[HSE06+D3(BJ)] monoclinic ordered YInSe2.5S0.5 (space group Cm, monoclinic), -3% uniaxial strain along [001]: volume per atom = 27 Å3/atom
[WC] trigonal ordered Cs1.5Na0.5Mo0.5W0.5O4 (space group P3m1, trigonal): calculated VBM–CBM gap = 4.7 eV